First-principles data

When a neutral vacant In site (VIn) in rocksalt indium nitride (Fm-3m) (32-atom supercell) is calculated with WC (remark: doubtful), the electronic DOS in a window of about ±0.4 eV centered on the Fermi energy is 0.385 states/eV per atom.
We ran LDA on magnesium stannide (Mg2Sn) (P-62m) and found that its electronic DOS in a window of about ±0.4 eV centered on the Fermi energy is 0.434 states/eV per atom.
When a Zn substitutional on Al (ZnAl) in MAX-phase Ti2AlN (Zn doping level: 25%) is calculated with LDA, the electronic DOS in a window of about ±0.4 eV centered on the Fermi energy is 0.434 states/eV per atom.
We ran PBE+D3(BJ) on ordered W0.5Mo0.5Te2 (Pmn21) and found that its electronic DOS in a window of about ±0.4 eV centered on the Fermi energy is 0.336 states/eV per atom.
When a Nb substitutional on Ti (NbTi) (next to 2 Ge and 8 Si) in ordered TiGe0.5Si1.5 (P2) (Nb doping level: 6.25%) is calculated with PBEsol, the electronic DOS in a window of about ±0.4 eV centered on the Fermi energy is 0.327 states/eV per atom.
We ran RPBE on a B substitutional on Sn (BSn) (next to 1 C) in C1 Ge1 Sn2 (Cm) (1/18 substitution) and found that its electronic DOS in a window of about ±0.4 eV centered on the Fermi energy is 0.159 states/eV per atom.
When 4H-niobium diselenide (P-6m2) is calculated with PBE+D3(BJ) (remark: doubtful), the electronic DOS in a window of about ±0.4 eV centered on the Fermi energy is 0.704 states/eV per atom.
We ran PBE+D3(BJ) on a Nb substitutional on Ta (NbTa) in S1 Se3 Ta1 W1 (P3m1) (1/4 substitution) and found that its electronic DOS in a window of about ±0.4 eV centered on the Fermi energy is 0.382 states/eV per atom.